1. wurtzite ZnO (P63mc), Al on Zn's site next to a vacancy of Zn, charge -1: r2SCAN (remark: such values missed their lab check, which had only other elements) mean initial-state Zn 2p binding energy shift of 2 atoms at 4.3 Å from the defect centre, relative to the pristine crystal -0.67 eV, Zn 2p XPS binding energy shift from the pristine host (initial-state approximation, one atom 4.8 Å away from the defect center) -0.69 eV